Simulation summary

r²SCAN run on Ba4La4AlTi7O21N3 [P1] finished: E_f = -3.28 eV atom⁻¹
vdW-DF3-opt2 run on Sn3TeS6 [C2] finished: E_f = -0.36 eV atom⁻¹